* a shorted capacitor of tetragonal (P4mm) PbZr0.5Ti0.5O3 (001) between Ir-ended IrAl(001) electrodes, 17 cation planes thick, ending in (Zr,Ti)O2, ordered alloy, CsCl-type IrAl strained to fit the film, abrupt single-domain model, at the interface that the polarization points away from: r²SCAN+rVV10 (remark: not checked against measurements; the electrode is strained by up to 5.7%) number of contacts per unit area between film O and electrode Ir atoms 12.6 per nm², shortest O(film)–Ir(electrode) distance 2.07 Å, interatomic distance averaged over O(film)···Ir(electrode) contacts 2.07 Å, number of contacts per unit area between film Zr and electrode Ir atoms 12.6 per nm², shortest Zr(film)–Ir(electrode) distance 3.03 Å, interatomic distance averaged over Zr(film)···Ir(electrode) contacts 3.03 Å